Computed values

[harmonic transition-state theory on optB88-vdW//rev-vdW-DF2] reaction CH3C(CH2)CH2* → tmm* + H* on Hf/N-terminated HfN(100), tmm: trimethylenemethane (remark: the same calculation in rev-vdW-DF2 missed its lab check on barriers): log10 of the forward rate coefficient in s⁻¹ at 200 °C = 1.4, log10 of the forward rate coefficient in s⁻¹ at 300 °C = 3.4, log10 of the forward rate coefficient in s⁻¹ at 400 °C = 4.8, log10 of the reverse reaction rate per site in s⁻¹ at unit coverages and 300 °C = 0.2
[hybrid DFT (HSE06)] zinc-blende GaAs [F-43m], interstitial Pt, charge +1, spin 1/2, about C1 symmetry, nucleus: Ga with 4 As at 2.41 to 2.75 Å and 1 Pt at 2.49 Å, 2.75 Å from the atom with the most spin (remark: the isotropic part lacks core polarization): gallium-69 contact hyperfine constant = -30.9 MHz, ⁶⁹Ga anisotropic hyperfine parameter b (A∥ = a + 2b) = -3.74 MHz
[ωB97M-V/SMD//B3LYP-D4] the aqueous cleavage of the Ge-O bond of Ge(OH)F2-OSiH3 (a cluster model of SiGe's oxide) by H2O2 (keeping its O-O bond), 3 further explicit waters, etchant at 1 mol/L, associative path (remark: this method missed its lab check; in ωB97M-V/SMD it lies below a neighboring minimum, so is no barrier from that side): G(TS2) − G(separated reactants) for H transfer at 25 °C = 11.6 kJ/mol
[DFT (r2SCAN)] amorphous multicomponent oxide with In, Ga and Zn cations in a mole ratio of 3:1:1, In atom (bonded to 5 O; 3.98 Å from the defect) at interstitial H (charge -1; as H on metal; nearest metals Zn at 1.6 Å, In at 2.0 Å, In at 2.7 Å, Ga at 3.1 Å and In at 3.4 Å) (remark: not checked against measurements; a learned potential made the glass; usually not the lowest form at this charge; without the cell's charged background, about 0.2 eV higher per unit of positive charge; with the core hole its sign may differ): ΔE_B(In 1s, initial state) with respect to the pristine-film In average = 0.24 eV, In 1s binding energy shift in the initial-state approximation, relative to the same atom without the defect = -0.08 eV
[HSE06-D3(BJ)//r²SCAN+rVV10 with a CCSD(T) cluster correction] β-phase Si3N4(0001) with surface group densities of 6.0 nm⁻² (NH2) and 6.0 nm⁻² (NH), reaction N-SiH2(NEt2)* + NH2 → N-SiH(NH2)(NEt2)* + H (ligand's substitution by a radical; following N-H* + SiH2(NEt2)2 → N-SiH2(NEt2)* + HNEt2; the grafted Si is bonded to one NH of the surface), periodic surface cell, 1.50 nm² (remark: not checked against measurements; a barrierless path may exist; a higher saddle may lie on the way; a lower path may exist; an electron probably moves on adsorption; the surface has already gained unpaired spins): forward reaction barrier from the adsorbed state = 0.59 eV
[transition-state theory on ωB97M-V//r²SCAN+rVV10] otherwise bare AlAs(110), reaction C2H5* + H* → C2H6(g) (recombinative desorption) at two bonded surface atoms (Al-C2H5 and As-H), periodic surface cell, 1.36 nm² (remark: r2SCAN+rVV10 missed its lab check on barriers; a higher saddle may lie on the way): log10 of k in 1/s for the activated step at a temperature of 400 °C = 1.6, log10 of k in 1/s for the activated step at a temperature of 550 °C = 3.7, log10 of k in 1/s for the activated step at a temperature of 700 °C = 5.1
[PBEsol ΔSCF on r²SCAN+rVV10 geometries] hydroxylated monoclinic HfO2(001) surface (7.6 bridging OH/nm²), F atom (in F5Mo; bonded to Mo, and to Hf of the surface) of reacted MoF6 (split into F5MoO (with O from the slab, on Hf) and F (on Hf)), adsorbed at an areal density of 0.95/nm² (remark: not checked against measurements; other products may be lower): F 1s binding energy shift relative to F bonded to Mo in gas-phase MoF6 = -3.22 eV
[PBEsol on r²SCAN+rVV10 geometries] polar o-phase (Pca21) Hf0.5Zr0.5O2 (011) film with 8 layers of metal ions and vacuum on both sides, polar axis: c, ordering: alternate Hf and Zr planes, adsorbate loading per face: 1 HCl per 37 Å² (remark: not checked against measurements; it may have no barrier to the lower form; sensitive to the arrangement of H; only metastable): E_vac(P+ face) − E_vac(P− face) = -1.81 eV
[DFT (r2SCAN)] germanium [Fd-3m, No. 227], Ge-site Fe impurity at the 90-degree Shockley partial dislocation, Burgers vector 1/6⟨112⟩, line along ⟨110⟩, glide plane (111), core structure: glide set, with the double-period reconstruction, one defect per 16.1 Å of line (remark: this method missed its lab check in Si): binding energy to the dislocation in charge state -1 (positive = attractive) = 0.71 eV
[ωB97M-V/SMD//B3LYP-D4] Si(OH)2F-CH3 Si-C bond oxidation by H2O2/F⁻(aq), cluster model of low-k organosilicate glass, multi-step oxidation pathway, 3 extra explicit waters, 1 mol L⁻¹ pre-associated etchant (remark: this method missed its lab check): electronic energy of the reactant complex relative to the isolated reactants = -54.6 kJ/mol, ΔE_el(separated reactants → TS1, Si–O formation + 2 H transfers) = 7.1 kJ/mol, electronic energy of INT (adduct) relative to infinitely separated reactants = -2.9 kJ/mol, ΔE_elec of the product complex vs. separated reactants = -386.9 kJ/mol
[r²SCAN+rVV10] amorphous silicon oxycarbide with 9% C and no H (modelled as Si42C10O64), reaction Si-O + H2S → Si-SH + H-O of one molecule with one Si-O bond, at one 1.66 Å bond picked as typical, with the attacked Si bonded to 3 O and 1 C, and the leaving O to 2 Si at an angle of 129° to the bond, with the molecule beside it, before it reacts (remark: the glass is a bond-switching model): Si···O separation of the attacked centre and the leaving atom = 1.65 Å, d(Si–S) between the attacked atom and the S from the molecule = 4.62 Å, interatomic distance between the reacting molecule's S and the migrating H = 1.34 Å, O(leaving)–H(transferred) distance = 3.84 Å
[HSE06 on r²SCAN geometries] amorphous multicomponent oxide with In, Ga and Zn cations in a mole ratio of 1:3:6, O atom (bonded to 1 In, 1 Ga and 1 Zn; 3.37 Å from the defect) at interstitial H (charge +1; as a hydroxyl; nearest metals Zn at 2.3 Å, Zn at 2.4 Å, Zn at 2.8 Å, Zn at 2.9 Å and In at 2.9 Å) (remark: such values missed their lab check; a learned potential made the glass): ¹⁷O quadrupolar coupling constant C_Q = 3.52 MHz
[PBEsol on HSE06 geometries] monoclinic ZrO2 [P21/c], La on Zr's site next to Nb on Zr's site, charge +1, spin 1/2, about C1 symmetry, nucleus: Zr with 7 O at 2.03 to 2.32 Å, 2.23 Å from the atom with the most spin (remark: a lower, rearranged state exists; the isotropic part lacks core polarization): Zr-91 spin-dipolar hyperfine constant A_dip (A∥ = A_iso + 2A_dip) = -3.56 MHz
[r²SCAN+rVV10] OH-terminated α-cristobalite SiO2(101) with 4.9 single Si-OH groups per nm², band of the Si-O stretch of O bonded to Ga and Si (mixed with the Ga-O stretch of O bonded to Ga and Si; one mode per cell) at the reacting site before the step Ga-O-H* + HfCl4 → Ga-O-HfCl3* + HCl (earlier: GaMe3 binds at O-H and loses Me as CH4, then H2O replaces the grafted group's Me with OH, releasing CH4 (twice)), supercell cross-section 1.6 nm²: mean bond length ⟨r⟩ of the stretching bonds = 1.596 Å, Cartesian harmonic force constant k coupling the two atoms along their bond = 30.8 eV/Å², weight of the assigned motion in the band = 68 %
[PBEsol on rescaled r²SCAN geometries (VASP)] carborundum [P6_3mc, No. 186], oxygen occupying the carbon site at a single Shockley fault with (3,1) stacking on the (0001) plane, polytype: 4H, Zhdanov order: towards the Si face, charge: 0, reference: same defect at the cubic site in bulk (remark: not checked against measurements; a lower structure may be missing): E_site at d = 0.9 Å from the fault center (cation-face side, cubic layer) = -0.027 eV, relative defect energy ΔE at a cubic (k) site 1.6 Å from the fault mid-plane towards the anion-polar face = -0.288 eV
[LDA on r²SCAN+rVV10 geometries] substrate-free HfO2 film 6 cation layers thick, cut parallel to the (001) plane of the monoclinic P21/c crystal, bare 2×1 supercell of 53 Å² with 1 Ca substituting for Hf and 1 O vacancy, dopants in cation layer 2 from the surface (remark: not checked against measurements; includes a lasting rearrangement of the host; includes a move of the O vacancy to the surface): dopant solution energy per Ca atom, rock-salt CaO consumed and monoclinic HfO2 released = 0.733 eV per Ca, change in vacuum-level offset upon doping (face nearer the dopants minus far face) = -0.25 eV